BaRhSn4 (space group Cmcm) by r2SCAN -> EFG tensor eigenvalue Vzz for Ba 2.79 ×10²¹ V/m², EFG asymmetry (Ba) 0.85, absolute value of the nuclear quadrupole coupling constant of barium 15.9 MHz, highest-frequency Ba NQR line 8.85 MHz, EFG tensor eigenvalue Vzz for Rh 2.47 ×10²¹ V/m², EFG asymmetry (Rh) 0.28
tetragonal RhLaAsO (space group P4/nmm, no. 129) by r2SCAN -> EFG tensor eigenvalue Vzz for La 5.57 ×10²¹ V/m², EFG asymmetry (La) 0.00, absolute value of the nuclear quadrupole coupling constant of lanthanum 27.8 MHz, highest-frequency La NQR line 5.95 MHz, EFG tensor eigenvalue Vzz for Rh 1.38 ×10²¹ V/m², EFG asymmetry (Rh) 0.00